First-principles data

bare HfN(100) following fluorine adsorption, 14.7 × 10¹⁴ cm⁻² F added (simulation cell with a 0.81 nm² cross-section parallel to the surface) was studied in r2SCAN+rVV10 (remark: a rebuilt layer, which a real surface needn't reach; from a provisional projection; r2SCAN+rVV10's magnetism here may be an artefact), where its mean pre-modification ICOHP of the unbroken back bonds to N for a lifted surface Hf atom that binds 6 added F equals -3.99 eV and its average ICOHP of the intact Hf–N back bonds after modification for a lifted surface Hf atom bonded to 6 added F equals -2.15 eV.